{"formula": "α-aluminum oxide", "sg": "R-3c, No. 167", "case": "La_{Al}-O_{i}, charge -1, spin 1/2, about C1 symmetry, nucleus: Al with 6 O at 1.82 to 2.18 Å, 1.85 Å from the atom with the most spin", "xc": "r2SCAN on HSE06 geometries", "remark": "this charge is never the stable one", "²⁷Al CQ [MHz]": 7.23, "net spin within the atom's Voronoi cell [electrons]": -0.006}
{"formula": "2H-aluminum nitride", "case": "vanadium-on-aluminum substitution, charge 0, spin 1, about C3v symmetry, nucleus: Al with 4 N at 1.88 to 1.90 Å, 3.13 Å from the atom with the most spin, mean of 6 alike", "xc": "DD-PBE0 on HSE06 geometries", "²⁷Al CQ [MHz]": 1.75, "net spin within the atom's Voronoi cell [electrons]": 0.005}